Computed values

crystal; space group; method; result; observed
Br6SnTl2Zn; R-3, no. 148; r2SCAN+rVV10; "Tl 6s electron count per atom (filled states) 2.0; centre of gravity of the occupied Tl 6s states with respect to the top of the valence band -4.13 eV; Tl 6p electron count per atom (filled states) 0.8; Zn 3d electron count per atom (filled states) 10; centre of gravity of the occupied Zn 3d states with respect to the top of the valence band -6.60 eV; Sn 5s electron count per atom (filled states) 1.9"; -
Ca2F5O2; Cmmm, no. 65; r²SCAN; "principal EFG component Vzz at the Ca site 1.58 ×10²¹ V/m²; calcium electric field gradient (EFG) asymmetry parameter 0.66; absolute value of the nuclear quadrupole coupling constant of calcium 1.56 MHz; highest-frequency Ca NQR line 0.318 MHz; principal EFG component Vzz at the O site -14.5 ×10²¹ V/m²; oxygen electric field gradient (EFG) asymmetry parameter 0.02"; -
Au7Pd; Fm-3m, no. 225; r²SCAN; "volume-normalized absorption cross section of a small nanosphere in water (400–700 nm) 27 μm²/μm³; volume-normalized absorption cross section of a small nanosphere in water (700–1350 nm) 3.2 μm²/μm³"; -
As3La8PTe4; R-3m, no. 166; r2SCAN+rVV10; "CIELAB lightness L* 59; a* -7; b* (CIELAB color) -3; C* 7"; -
O5PaV; C2/c, no. 15; r²SCAN; energy spacing of the two uppermost valence bands 0.27 eV; -
BaYCo4O7; Cmc21; r2SCAN+U; "highest spin moment in any atom-centred sphere 2.77 μB; total energy of the lowest non-AM ordering minus that of the lowest AM ordering -11 meV per magnetic atom"; BaYCo4O7 (orthorhombic Pbn2_1, Pna21): ordered moment = 2.19 μB (for Co, 2 K, Co in kagome layers, neutron diffraction)
CuZn2; Cmcm; r²SCAN; formation energy per atom -0.08 eV/atom; CuZn2 (phase not stated): formation enthalpy = -10.413 kcal/mol
Ti5Ru6Zn; Immm; r²SCAN; "principal EFG component Vzz at the Zn site -0.17 ×10²¹ V/m²; zinc electric field gradient (EFG) asymmetry parameter 0.82; absolute value of the nuclear quadrupole coupling constant of zinc 0.508 MHz; highest-frequency Zn NQR line 0.139 MHz"; -